First-principles data

[vdW-DF3-opt2] Bi2Sb2O3 (R-3m): density of states within about 0.2 eV of the Fermi energy = 0.156 states/eV per atom
[r2SCAN] Cd4HgZnTe6 (P3m1): average volume per atom = 34 Å^3/atom
[BEEF-vdW] GeSnC (P2/c) (remark: doubtful: it includes the strain energy of another functional's geometry): E − E(I41md ordering) = -103.2 meV per atom
[MS-B86bl] Pb2SiS4 (P21/m) (remark: doubtful): hole effective mass (harmonic mean over directions) = 0.725 m0
[optPBE-vdW] In2Ga2NSb3 (R-3m) (remark: doubtful): density of states within about 0.2 eV of the Fermi energy = 0.467 states/eV per atom
[EAM (force field)] CoNi2 (Cmcm): lowest zone-centre optic mode frequency (negative when imaginary) = 183.7 cm⁻¹
[PBEsol] Rb3N (Pm-3m): c44 = 3.29 GPa, Poisson's ratio (Voigt–Reuss–Hill average) = 0.364, vL (polycrystal) = 2.369 km/s, isotropic aggregate VS = 1.094 km/s, Debye temperature from elastic constants = 100.1 K
[PBEsol+DMFT] BaPd4O8 (R-3m): long-time d-shell moment in the paramagnet (maximum over sites) = 1.427 Bohr magnetons, largest equal-time local magnetic moment of any d shell = 1.575 Bohr magnetons